Simulation summary

Crystal	Space group	Method	Result
K2MgB4N4H20	I41/a, #88	r2SCAN	dE_g/dP 102 meV/GPa; calculated bandgap volume deformation potential αV -1.46 eV; calculated volume deformation potential of the minimum direct band gap -1.60 eV; bulk modulus of elasticity 14.4 GPa
Mg3Cu2Al	Fd-3m, #227	r2SCAN	ε1 at 633 nm -29; imaginary permittivity ε″ at 633 nm 27